formula  space group  system  theory  average volume per atom [Å³ per atom]
AuMgBi  F-43m  at 3 GPa  DFT (r2SCAN)  23.5